Simulation summary

We ran PBE on rhombohedral Co₁₂Os₅Nd₂ (R3̄m) and found that its average volume per atom is 14.1 Å³ per atom.
We ran PET-OMat-S (machine-learned potential) on rhombohedral SnCdFe₃ (R3m) and found that its c44 is 30.01 GPa.
We ran PBEsol on L12 Ni3Pt (Pm-3m) and found that its mass density is 13.21 g/cm^3, its ⟨d_NN⟩ is 2.546 Å, its a-axis lattice constant is 3.600 Å and its Pt-site bond length averaged over the 12 nearest neighbours is 2.546 Å. Measurements on it find a = 3.67 Å (cP4).
When Li5AsO (F-43m) is calculated with MACE-MPA-0 (machine-learned potential), the formation energy is -0.81 eV/atom.
When rhombohedral ordered AlAs₀.₅Sb₀.₅ (R3m) (+3% [112̄0] uniaxial strain, lateral dimensions fixed) is calculated with PBE0, the calculated E_gap is 1.49 eV.
When orthorhombic Sn₂Au₂CuAg (Immm) (ε_[001] = +1.5%, uniaxial) is calculated with PBE+rVV10L, the density of states within about 0.2 eV of the Fermi energy is 0.361 states/eV per atom.
We ran LDA on tetragonal CuKO (I4/mmm) and found that its electron effective mass is 0.54 m₀.
We ran GLLB-SC on ScInGa2O6 (R3) (-1.5% biaxial strain in the (0001) plane) and found that its calculated direct gap E_g,dir is 5.348 eV.